First-principles data

## InGa3S4Te2 in Cm
optPBE-vdW results
remark: doubtful
hole conductivity effective mass (directional harmonic mean): 1.078 mₑ

## CdAlSbSe in R3m
GGA-PBEsol results
hole conductivity effective mass (directional harmonic mean): 0.154 mₑ
Hill shear modulus: 22.34 GPa
VRH Young's modulus: 58.59 GPa
C11: 86.00 GPa
C12: 35.65 GPa

## rhombohedral CaSc2ZrO6 in R-3, no. 148
r²SCAN results
hole conductivity effective mass (directional harmonic mean): 2.897 mₑ
Hill shear modulus: 75.96 GPa
VRH Young's modulus: 193.4 GPa
C11: 268.8 GPa
C12: 105.1 GPa

## monoclinic ordered In0.5Ga0.5S in Cm, no. 8
r2SCAN+rVV10 results
hole conductivity effective mass (directional harmonic mean): 0.445 mₑ

## triclinic ordered Al0.6In0.4P0.8Sb0.2 in P1, no. 1
HISS results
hole conductivity effective mass (directional harmonic mean): 0.288 mₑ
Hill shear modulus: 44.29 GPa
VRH Young's modulus: 112.2 GPa
ω_max(Γ) of the simulation cell: 443.5 cm⁻¹
mixing energy relative to In5P4Sb and Al5P4Sb in the I-4 structure: 4.142 meV per atom
Hill-averaged Poisson ratio: 0.266

## orthorhombic ordered Ta0.5Nb0.5PO5 in Amm2, no. 38
r²SCAN results
hole conductivity effective mass (directional harmonic mean): 1.682 mₑ

## monoclinic RbHI2 in C2/c, no. 15
rVV10 results
hole conductivity effective mass (directional harmonic mean): 0.752 mₑ
Hill shear modulus: 3.12 GPa
VRH Young's modulus: 8.48 GPa
Hill-averaged Poisson ratio: 0.358
longitudinal sound velocity vl (polycrystalline): 2.000 km s⁻¹

## orthorhombic Ba2MgS3 in Immm, no. 71
HSE results
remark: doubtful
hole conductivity effective mass (directional harmonic mean): 0.663 mₑ

## rhombohedral BaHfSe3 in R-3c, no. 167
GGA-PBEsol results
hole conductivity effective mass (directional harmonic mean): 0.199 mₑ

## Na5H3F2 in C2/m
GGA-PBEsol results
hole conductivity effective mass (directional harmonic mean): 1.584 mₑ
Hill shear modulus: 23.90 GPa
VRH Young's modulus: 57.34 GPa
Hill-averaged Poisson ratio: 0.200
longitudinal sound velocity vl (polycrystalline): 5.680 km s⁻¹

## monoclinic Mg2La2CuAgP4 in Cm, no. 8
mTASK results
hole conductivity effective mass (directional harmonic mean): 0.425 mₑ

## triclinic TlGaCl5F in P1, no. 1
BLYP results
remark: doubtful
hole conductivity effective mass (directional harmonic mean): 2.336 mₑ